Computed values

| compound | case | theory | remark | average length of the bonds to niobium [Å] | minimum first-shell bond length R_min of Nb [Å] | Nb effective coordination number | maximum Nb displacement from the ideal position [Å] | maximum O displacement from the ideal position [Å] |
|---|---|---|---|---|---|---|---|---|
| CaTiO3 (perovskite, 8 f.u. cell, 4 Na in place of Ca, 4 Nb in place of Ti) | stress-free P1 structure, one SQS configuration | r2SCAN+rVV10 | not checked against measurements | 1.974 | 1.870 | 5.9 | 0.10 | 0.56 |